Computed values

NbSSe (R3m) ((0001) plane strained biaxially by +1.6%) was studied in GFN1-xTB (tight binding), where its calculated band gap equals 0.0 eV.